formula; symmetry; method; result
tetragonal Ni₅SiB; P4/mmm, #123; r2SCAN; "shear elastic modulus 98 GPa; tensile modulus 258 GPa"
orthorhombic BaAu₃Zn₂; Cmcm, #63; r2SCAN; "maximum zone-center phonon frequency without the nonanalytic correction 205 cm-1; lowest optical phonon frequency 47 cm-1; in-phase vibration frequency of Ba and its periodic replicas 76.5 cm-1"